DFT results

A neutral Ni-on-Ti antisite in BaTiNiP2 (I-4m2) (25-atom cell, from the pure elements) was studied in DFT-r2SCAN, where its defect formation enthalpy ΔH_f equals 1.95 eV.
Within rVV10, a neutral sulfur-on-tin antisite defect (S_Sn) (next to 2 S and 4 Se) in Sn2ZrSSe5 (No. 8) (supercell size: 27 atoms, reference: pure elements) is found to have a defect formation enthalpy ΔH_f of 1.84 eV.
A neutral arsenic-on-indium antisite defect (As_In) (site 1 of 2) in Ga2In4P3As3 (No. 115) (supercell size: 24 atoms, reference: pure elements) was studied in vdW-DF-C09 (remark: doubtful: it includes the strain energy of another functional's geometry), where its defect formation enthalpy ΔH_f equals 1.70 eV.
A neutral rubidium vacancy (V_Rb) in MnRbSe2 (No. 119) (supercell size: 36 atoms, reference: pure elements) was studied in PET-OMat-S (machine-learned potential), where its defect formation enthalpy ΔH_f equals 2.13 eV.
A neutral zinc vacancy (V_Zn) (9-fold site) in Sn2Zn3Ni2 (No. 194) (supercell size: 42 atoms, reference: pure elements) was studied in SevenNet-l3i5 (machine-learned potential), where its defect formation enthalpy ΔH_f equals 1.01 eV.
Within DFT (LDA), a neutral yttrium-on-calcium antisite defect (Y_Ca) in Sc2YCaSe4 (No. 10) (supercell size: 32 atoms, reference: pure elements) (remark: doubtful: it includes the strain energy of another functional's geometry) is found to have a defect formation enthalpy ΔH_f of 0.35 eV.
A neutral magnesium vacancy (V_Mg) (site 2 of 3) in Mg3S2Se (No. 9) (supercell size: 72 atoms, reference: pure elements) was studied in MACE-MPA-0 (machine-learned potential), where its defect formation enthalpy ΔH_f equals 4.11 eV.
A neutral aluminum-on-platinum antisite defect (Al_Pt) in AlPt3Sc2 (No. 166) (supercell size: 24 atoms, reference: pure elements) was studied in DFT-PBEsol, where its defect formation enthalpy ΔH_f equals 0.65 eV.
A neutral indium vacancy (V_In) (site 5 of 7) in AlIn7PAs7 (No. 25) (supercell size: 32 atoms, reference: pure elements) was studied in DFT-HSE06 (remark: doubtful: it includes the strain energy of another functional's geometry), where its defect formation enthalpy ΔH_f equals 4.90 eV.
Within DFT-PBEsol, a neutral lanthanum vacancy (V_La) in GaLaSe2 (No. 31) (supercell size: 32 atoms, reference: pure elements) is found to have a defect formation enthalpy ΔH_f of 6.07 eV.
A neutral nitrogen vacancy (V_N) (site 2 of 4) in ordered Sc0.5Al0.5N (No. 10) (supercell size: 48 atoms, reference: pure elements) was studied in PET-OMAD-S (machine-learned potential), where its defect formation enthalpy ΔH_f equals 3.89 eV.
A neutral Pd-on-Pt antisite in PtPd4Cu3 (Pmma) (32-atom cell, from the pure elements) was studied in DFT-PBEsol, where its defect formation enthalpy ΔH_f equals 0.10 eV.